regular N atom (as a self-trapping site) near the interface of SiO2 on Si3N4, interface 1, depth 3.1 Å into a-Si3N4, 3 silicon neighbors; HISS (remark: one site in one model; shallow levels aren't counted); equilibrium charge state for EF = E_VBM of a-Si3N4 0.00 e; equilibrium defect charge in the n-type limit, EF = EC of amorphous Si3N4 -2 e